Calculated properties

r²SCAN ΔSCF on r²SCAN+rVV10 geometries run on hydroxylated (001) face of monoclinic-phase ZrO2 bearing 7.5 bridging OH groups per square nanometer, Zr atom (in C9H17N2Zr; bonded to 2 N and 5 C, and to 3 O of the surface) of the adsorbed product of the step O-H* + ZrCp(NMe2)3 → O-Zr(C5H5)(NMe2)2* + HNMe2, coverage 0.93 per nm² (remark: its lab check passed, but had no case like this; its calibration, in a metal, may not carry over; the product may have lower forms; less sure for a transition metal in a compound) finished: EB(Zr 3d5/2) (adsorbate-free surface E_vac = 0, calibrated to one experimental line) = 186.04 eV
B3LYP-D4/C-PCM run on first transition state in the aqueous cleavage of the Si-N bond of Si(OPO(OH)2)(OH)2-NHSiH3 (a cluster model of nitride in phosphoric acid) by OH⁻ with N(CH3)4⁺, 3 further explicit waters, etchant at 1 mol/L, its parts already together, associative path; at this point: Si-O forms and H transfer finished: interatomic distance r(Si-N) for the bond to the departing group = 1.853 angstrom, absolute value of the imaginary frequency = 118 cm⁻¹, forming Si–O bond distance = 2.418 angstrom, angle θ between the incipient bond and the bond to the leaving group (LG) = 177 deg
r2SCAN meta-GGA run on amorphous Ga-Zn mixed oxide with a molar Ga-to-Zn ratio of 5:1, H atom (neighbours Ga at 1.60 Å (which has 4 O), Zn at 2.05 Å (5 O); nearest O at 2.47 and 2.59 Å) at interstitial H (charge -1; as H on metal; nearest metals Ga at 1.6 Å, Zn at 2.0 Å, Ga at 3.1 Å, Zn at 3.1 Å and Zn at 3.2 Å) (remark: such values missed their lab check, which had only other elements; a learned potential made the glass; usually not the lowest form at this charge; includes a lasting rearrangement of the glass) finished: ²H C_Q = 0.071 MHz, electric field gradient asymmetry parameter = 0.14
transition-state theory on r²SCAN+rVV10 run on single adatom of Sn on a one-layer-thick WS2 sheet (remark: this method missed its lab check on barriers; a lower route may have been missed) finished: hopping rate per path in the easiest direction at 25 °C = 800000 s⁻¹, hopping rate per path in the easiest direction at 100 °C = 1.4e+07 s⁻¹, hopping rate per path in the easiest direction at 250 °C = 3.8e+08 s⁻¹, hopping rate per path in the easiest direction at 400 °C = 2.3e+09 s⁻¹
RPBE ΔSCF on r²SCAN+rVV10 geometries run on (2×2)-O_fcc/Ir(111) at θ_O = 0.25, Si atom (bonded to 4 Br, and to O and Ir of the surface) of intact adsorbed SiBr4, coverage 0.98 per nm² (remark: its lab check passed, but had no case like this; at best metastable, as a reacted form is lower) finished: EB(Si 2p3/2) (EF = 0, calibrated to one experimental line) = 101.30 eV
HISS run on an N dangling bond (backed by two Al and one Ga) with added F near the interface of SiO2 on the polar faces of Al0.25Ga0.75N, 1.0 Å into the Al0.25Ga0.75N from interface 2, the N face, (000-1), of Al0.25Ga0.75N against SiO2 (remark: one site in one model; the site was built around H, so may be tight; a lower structure may be missing; the passivant doesn't stay bonded at the defect; the defect moves or rebonds away from this site; not checked against measurements) finished: binding energy Eb referenced to an isolated F atom, positive for a bound state, with the defect charge unchanged at -1 = 1.92 eV, energy cost of removing the bound F as a free atom with EF at mid-gap of Al0.25Ga0.75N = 1.92 eV, F binding energy Eb (free-atom reference, positive if bound, EF at the Al0.25Ga0.75N CBM) = 3.75 eV
DFT (PBEsol) run on HfO2 (Pca21), polar orthorhombic structure, axes b < c < a, in tension along [001], other stresses relaxed finished: true tensile stress at 1% strain = 3.38 GPa, true tensile stress at 2.5% strain = 8.48 GPa, true tensile stress at 5% strain = 16.7 GPa, true tensile stress at 7.5% strain = 23.6 GPa, true tensile stress at 8.8% strain = 25.5 GPa, true tensile stress at 9.2% strain = 25.8 GPa
RPBE run on Mg on the Sc site at the Σ5 (310)[001] symmetric tilt grain boundary of L1_2 Al3Sc, 0.95 solute atoms per nm² (remark: not checked against measurements) finished: minimum E_seg with respect to an equivalent bulk Al3Sc site (negative if bound) = -0.92 eV